Simulation summary

Rb3TmO3 (C2/m) / r2SCAN meta-GGA / theoretical density: 4.80 g/cm3 / energy relative to competing phases: 49 meV/atom
manganese protactinium fluoride MnPaF₇ (No. 74) / r²SCAN+U / theoretical density: 3.91 g/cm3 / energy relative to competing phases: 20 meV/atom
cesium lead oxide CsPb₃O₆ (No. 162) / r2SCAN meta-GGA / theoretical density: 6.26 g/cm3 / energy relative to competing phases: 37 meV/atom / atomization energy per atom: 3.70 eV per atom / density of states at the Fermi level: 0.13 per eV per atom
Cs2Al2S3Br2 (R32) / GGA-PBE / theoretical density: 2.67 g/cm3 / energy relative to competing phases: 31 meV/atom / atomization energy per atom: 3.61 eV per atom
rhodium zirconium selenide RhZr₂Se₆ (No. 162) / r2SCAN meta-GGA / theoretical density: 5.56 g/cm3 / energy relative to competing phases: 101 meV/atom / atomization energy per atom: 4.68 eV per atom / density of states at the Fermi level: 0.44 per eV per atom
protactinium silicide PaSi₃ (No. 221) / r2SCAN meta-GGA / theoretical density: 7.58 g/cm3 / energy relative to competing phases: 50 meV/atom / atomization energy per atom: 5.44 eV per atom / density of states at the Fermi level: 0.59 per eV per atom
manganese rhodium germanide MnRhGe (No. 189) / r2SCAN meta-GGA / theoretical density: 8.63 g/cm3 / atomization energy per atom: 4.71 eV per atom / density of states at the Fermi level: 0.27 per eV per atom
ThAsTe (I4/mmm) / GGA-PBE / theoretical density: 8.76 g/cm3 / atomization energy per atom: 5.08 eV per atom / density of states at the Fermi level: 0.30 per eV per atom